First-principles data

* AlBN2, sheet: r2SCAN meta-GGA VBM depth below vacuum 5.53 eV